Computed values

Task: estimate the MACE-MPA-0 (machine-learned potential) result for ordered Ta0.2Nb0.8N (P-6m2) (-2.4% (11-20) biaxial strain).
Answer: V/N 10.6 Å3/atom

Task: estimate the rev-vdW-DF2 result for an ultrathin sheet of MoZrSe4 (molybdenum zirconium selenide) (lattice fixed to that of MoReSe4).
Answer: calculated E_gap 0.00 eV

Q: What does MACE-MPA-0 (machine-learned potential) give for InC (indium carbide) (P6_3/mmc) (remark: without LO-TO splitting)?
A: The highest phonon wavenumber at q = 0 (without LO–TO splitting) is 300 cm^-1.

Q: What does PBE give for Sc2Fe3Ga (P63/mmc)?
A: The E_form is -0.36 eV per atom.

Task: estimate the LAK result for SnSrTi2O6 (P4mm) (remark: doubtful).
Answer: harmonic mean of the directional hole effective masses 0.771 m_e

Task: estimate the PBE result for MnP-type NiSi (Pnma) (+3% (001) biaxial strain) (remark: doubtful).
Answer: energy relative to the unstrained structure 19.62 meV atom⁻¹

Q: What does r2SCAN give for SrTiO3 (strontium titanium oxide) (P4mm) (+1.6% (001) biaxial strain)?
A: The minimum optical phonon frequency ω_min at the Γ point (imaginary modes negative) is -182.6 cm^-1.

Task: estimate the r2SCAN result for Ni (P6_3/mmc) (NM calculation) (remark: doubtful: it includes the strain energy of another functional's geometry).
Answer: ΔE relative to the ferromagnetic (FM) start 116.2 meV per Ni atom

Q: What does PBE give for AuGaSTe (Pm)?
A: The E_form is -0.13 eV per atom.

Task: estimate the LDA result for NaInW2O8 (sodium indium tungsten oxide) (P2/c) (P2/c atomic arrangement with 0% mixed pairs).
Answer: E_form -2.39 eV per atom

Q: What does LDA give for ordered Hg0.5Zn0.5S0.5Se0.5 (R3m) (+3% (0001) biaxial strain)?
A: The energy relative to the unstrained structure is 12.48 meV atom⁻¹ and the average in-plane normal stress (+ tensile, − compressive) is 2.823 GPa.

Q: What does PBE+rVV10L+U give for Tl2Pb2CuO6 (thallium lead copper oxide) (I4/mmm)?
A: The calculated E_gap is 0.00 eV.